At the DFT-LDA level, the (010) surface of BaSn2Te3 (P-1) (7.0 Å film) shows an electron affinity of 4.62 eV.

According to GGA-PBEsol, the orthorhombic BaS3 (100) surface (Aea2) (10.3 Å thick film) has an electron affinity of 3.26 eV.

According to GGA-PBEsol, As substituting for S in NaScS2 (R-3m) (1 in 14) (remark: doubtful: the moment doesn't fit the electron count, so bands are partly filled on this k-mesh) has a net spin moment of the cell of 0.556 μB and a largest spin moment on one atom of 0.192 μB.

According to HSE, the (100) surface of MgZn5O6 (C2/m) (19.1 Å film) has a surface energy of 0.70 J/m².

At the GGA-PBEsol level, a neutral native Sr interstitial in hexagonal SrRh4Ga6 (P-6m2) (33 atoms per supercell) shows a density of states within about 0.4 eV of the Fermi level of 0.415 states/eV per atom.

According to M05, a neutral S-site vacancy (site 2 of 4) in monoclinic CdHgSSe (Cm) (32 atoms per supercell) has a calculated widest gap near the Fermi level of 2.449 eV and a calculated gap between filled and empty levels of 2.449 eV.

According to GGA-PBEsol, the (001) surface of HgCd2 (I4/mmm) (17.3 Å film) has a surface energy of 0.87 J/m².

According to vdW-DF-cx, the (100) surface of Li3ClI2 (Imm2) (8.6 Å film) has an ionization potential of 6.57 eV.

At the OFR2 level, Ti5Te4 (I4/m) (remark: doubtful: it includes the strain energy of another functional's geometry) shows an energy of formation of -0.74 eV per atom.

At the HSE level, the monoclinic Mg3Rh2Zn4 (100) surface (C2/m) (8.3 Å thick film) (remark: doubtful: it includes the strain energy of another functional's geometry) shows a surface energy of 1.44 J/m².

At the GGA-PBEsol level, a neutral Sn-site vacancy (site 2 of 2) in monoclinic Li2SnS3 (C2/c) (24 atoms per supercell) (remark: doubtful: the moment doesn't fit the electron count, so bands are partly filled on this k-mesh) shows a net spin moment of the cell of 0.522 μB and a largest spin moment on one atom of 0.069 μB.

According to HSE, the (010) surface of NiV2S4 (C2/m) (6.3 Å film) (remark: doubtful: it includes the strain energy of another functional's geometry) has a surface energy of 0.67 J/m².